| Crystal | Symmetry | Case | Functional | Remark | E_vac − E_F [eV] |
|---|---|---|---|---|---|
| YScAgCu | F-43m | (110) surface, 9.7 Å film | rev-vdW-DF2 | - | 3.56 |
| tantalum gallium carbide Ta4Ga2C | - | (100)-oriented slab, ~7 Å thick, indexed on the ordered crystal's axes, outermost Ta replaced by Nb | r²SCAN | - | 4.25 |
| (11-20)-oriented rhombohedral intermetallic Y4Ag2InGa surface | R-3m | 7.7 Å thick film | r²SCAN | - | 3.73 |
| (010)-oriented monoclinic La2Mn2CGe2 surface | C2/m | 4.1 Å thick film | HISS | doubtful | 2.98 |
| intermetallic Sc2GaSn3 | - | (001)-oriented slab, ~8 Å thick, indexed on the ordered crystal's axes, outermost Sn replaced by Ge | HISS+SOC | - | 4.01 |
| (10-10)-oriented hexagonal intermetallic Zr6SnBi2 surface | P-62m | 6.7 Å thick film | GGA-PBEsol | - | 3.76 |
| (010)-oriented orthorhombic intermetallic CoNi5Zn6 surface | Cmmm | 5.8 Å thick film | r²SCAN | - | 4.68 |
| WMo | - | (100) film, about 8 Å thick, with Ta for the outermost Mo | GGA-PBEsol | - | 4.21 |
| NiCu8 | I4/mmm | (001) surface, 3.6 Å film | GGA-PBEsol | - | 4.88 |
| VMoAs4 | Cm | (010) surface, 8.2 Å film | LDA | - | 4.80 |
| intermetallic Ca3La4 | - | (101)-oriented slab, slab thickness ca. 11 Å, Miller indices {771} in the underlying cubic lattice, Li substitution at the outermost Ca positions | HSE06 | doubtful: this k-mesh is coarse for a metal | 2.89 |
| (11-20)-oriented rhombohedral SrLaTeSe surface | R3m | 11.0 Å thick film | GGA-PBEsol | - | 2.49 |
| Ni2Ga2Al | - | (11-20) film, about 8 Å thick (on the ordered crystal's own axes), with Si for the outermost Al | HISS | - | 5.02 |
| (110)-oriented tetragonal titanium telluride Ti5Te4 surface | I4/m | 7.1 Å thick film | GGA-PBEsol | - | 3.79 |
| (100)-oriented tetragonal barium magnesium silicide BaMg2Si2 surface | I4/mmm | 11.5 Å thick film | HSE06 | - | 3.18 |
| (100)-oriented monoclinic intermetallic Ru2Rh3Pt4 surface | C2/m | 5.5 Å thick film | GGA-PBEsol | - | 5.05 |
| Zr2AuGe2 | P4/mbm | (100) surface, 10.2 Å film | LDA | - | 3.78 |
| (001)-oriented triclinic intermetallic Pt2Au2Cu3 surface | P-1 | 12.3 Å thick film | vdW-DF3-opt1 | - | 5.41 |
| (100)-oriented tetragonal intermetallic PtAuCuIn surface | I-4m2 | 9.9 Å thick film | TASK | - | 4.07 |
| intermetallic FeCo4 | - | (0001)-oriented slab, slab thickness ca. 8 Å, Miller indices {111} in the underlying cubic lattice, Ni substitution at the outermost Co positions | WC | - | 4.00 |
| barium disilicide | - | (010)-oriented slab, around 8 angstroms thick, outermost barium swapped out for calcium | GGA-PBEsol | - | 3.69 |
| rhombohedral gallium tin telluride GaSnTe | R-3m | 2D sheet, 1-layer-thick film | rVV10 | - | 4.56 |
| (100)-oriented tetragonal niobium molybdenum nitride NbMoN surface | P4/nmm | 9.2 Å thick film | HISS | - | 3.70 |
| (110)-oriented tetragonal intermetallic SrZrPd2 surface | P4/mmm | 4.8 Å thick film | mBEEF | - | 2.89 |